First-principles data

Within r2SCAN+SOC, Pt substituting for Si in Ti5Si3 (P63/mcm) (1 in 12) (remark: doubtful: it includes the strain energy of another functional's geometry) is found to have a substitution energy of 0.43 eV.